According to PBEsol, a sheet of MgP2SnS6 (biaxial in-plane strain ε = -0.8%) has a hole mass (harmonic mean over directions) of 0.806 m_e, an energy relative to the unstrained cell of 1.126 meV/atom and a mean in-plane stress, positive in tension of -0.599 N/m.
According to r2SCAN, Li6SbBi [R-3m] (biaxially strained by +1% in the (0001) plane, cell otherwise fixed) has a hole mass (harmonic mean over directions) of 0.252 m_e, an energy relative to the unstrained cell of 0.766 meV/atom and a mean in-plane stress, positive in tension of 0.956 GPa.
At the AM05 level, a sheet of InGaSeTe (+1.2% biaxial strain in its plane) shows a hole mass (harmonic mean over directions) of 0.213 m_e, an energy relative to the unstrained cell of 2.005 meV/atom and a mean in-plane stress, positive in tension of 0.704 N/m.
Measurements on unstrained SnS (orthorhombic, Pnma) find a hole mass of 0.95 m_e (density-of-states). At the mBJ level, β-tin monosulfide [Cmcm] (under uniaxial strain of +2.4% in the [001] direction) shows a hole mass (harmonic mean over directions) of 0.185 m_e.
According to rSCAN, SnGeS3Se [P1] ((001) plane strained biaxially by +1.5%) (remark: doubtful) has a hole mass (harmonic mean over directions) of 1.080 m_e.
At the r2SCAN level, Sr2TiSnO6 [Fm-3m] (remark: doubtful) shows a hole mass (harmonic mean over directions) of 1.114 m_e.
At the PBE level, HfZrTi2O8 [C222] (remark: doubtful) shows a hole mass (harmonic mean over directions) of 2.737 m_e.
At the PBEsol level, Ge3Si3N8 [C2] (biaxially strained by +4.5% in the (100) plane, cell otherwise fixed) (remark: doubtful) shows a hole mass (harmonic mean over directions) of 1.408 m_e.
According to PBE, GeSiO4 [Pc] (under uniaxial strain of +1% in the [010] direction) has a hole mass (harmonic mean over directions) of 2.526 m_e.
According to PBE, Ge3SiO8 [Cmmm] ((001) plane strained biaxially by +0.5%) has a hole mass (harmonic mean over directions) of 1.362 m_e, an energy relative to the unstrained cell of 0.429 meV/atom and a mean in-plane stress, positive in tension of 1.751 GPa.
According to r2SCAN, In2Ge2O7 [Fd-3m] (+1% biaxial strain in the (110) plane, other dimensions held) (remark: doubtful) has a hole mass (harmonic mean over directions) of 1.883 m_e.
According to LDA, CdMg3S3Te [P3m1] has a hole mass (harmonic mean over directions) of 0.418 m_e.
At the PBEsol level, Zn6MoWN8 [Pm] shows a hole mass (harmonic mean over directions) of 1.406 m_e.
According to GLLB-SC, cubic barium titanate (under uniaxial strain of -0.5% in the [110] direction) (remark: doubtful) has a hole mass (harmonic mean over directions) of 1.389 m_e.
At the PBE level, Rh2O3(II)-type indium oxide ((100) plane strained biaxially by -1.5%) (remark: doubtful) shows a hole mass (harmonic mean over directions) of 1.964 m_e.
According to WC, CdZnSSe [R3m] has a hole mass (harmonic mean over directions) of 0.234 m_e.